Calculated properties

compound; symmetry; functional; remark; net magnetization [μB/atom]
Te2O5; C2/c; r2SCAN+rVV10; -; 0.0
hexagonal CNOs₂Tc₄; P-6m2; DFT-r2SCAN; -; 0.0
rhombohedral Hf₃Mo; R-3m; DFT-r2SCAN; -; 0.0
BaZnGeO4; P63; r2SCAN+rVV10; -; 0.0
cubic Mg₆NiO₈; Fm-3m; DFT-HSE06; -; 0.0
hexagonal HIrTh; P-6m2; DFT-r2SCAN; -; 0.0
As2O3; P21; r2SCAN+D4; -; 0.0
monoclinic ErNbO₆Sr₂; P2₁/c; r2SCAN+rVV10; 4f moments left out; 0.0
monoclinic MoO₈TiW; P2₁; r2SCAN+rVV10; -; 0.0
La2IrSi; Amm2; DFT-r2SCAN; -; 0.0
cubic Au₃Na₄Pd; Im-3m; DFT-r2SCAN; -; 0.0
cubic Ba₃Cl₃P; Pm-3m; r2SCAN+rVV10; -; 0.0
GeNb9O9Cl20F; P1; r2SCAN+D4; -; 0.0
Co3BO6; Pnma; DFT-r2SCAN; -; 0.0
orthorhombic Cu₂S₃Si; Cmc2₁; DFT-HSE06; -; 0.0
LaZn2Ga2; I4/mmm; DFT-PBEsol; -; 0.0
monoclinic FeTaTe₃; P2₁/m; r2SCAN+rVV10; -; 0.0
pyroxmangite (MnSiO3); P-1; r2SCAN+U; the magnetic order is undecided; 0.0
triclinic Fe₁₂O₁₃; P-1; r2SCAN+U; -; 0.0
monoclinic MnSb2S4; C2/m; r2SCAN+rVV10; -; 0.0
NiGa; P6/mmm; DFT-r2SCAN; -; 0.0
tetragonal MoO₅V; P4/nmm; DFT-HSE06; the magnetic order is undecided; 0.0
tetragonal GaIn₄P₅; I-4; DFT-HSE06; -; 0.0
trigonal AuCu₂TaTe₄; P-3m1; r2SCAN+rVV10; -; 0.0
tetragonal NNb₁₂Zr₂; P4mm; DFT-r2SCAN; -; 0.0
alpha-AgGaO₂; -; DFT-HSE06; -; 0.0
VS3; P21/m; r2SCAN+rVV10; -; 0.0
tetragonal Ba₄O₁₂TiZr₃; P4/mmm; DFT-r2SCAN; -; 0.0
tetragonal CoF₆MgMn; P4₂nm; r2SCAN+U; -; 0.0
wurtz-stannite Cu₂MgSe₄Si; -; DFT-HSE06; -; 0.0
MgMnV(BO3)2; P2/m; DFT-r2SCAN; -; 0.0
Zn4Si10O23F2; C2; DFT-r2SCAN; -; 0.0